DFT results

Task: estimate the PET-OMAD-S (machine-learned potential) result for CaZr2Pd2 (I4/mmm, no. 139).
Answer: compression modulus 92 GPa

Task: estimate the BEEF-vdW result for ordered Hf0.5Zr0.5Ge (R-3m, no. 166) (on the lattice of HfTiGe2).
Answer: density of states within about 0.2 eV of the Fermi energy 0.232 states/eV per atom and avg. Fermi velocity vF 4.771 10⁵ m/s